DFT results

With r2SCAN+rVV10, we obtain for Zr3N2Se2Br2 (P-3m1) a net moment of 0.00 μB per atom.
Calculations on MnCoB (Fmmm) with DFT-r2SCAN yield a density of 7.58 g/cm³, a cohesive energy of 4.94 eV/atom and a states at Fermi level of 0.35 per eV per atom.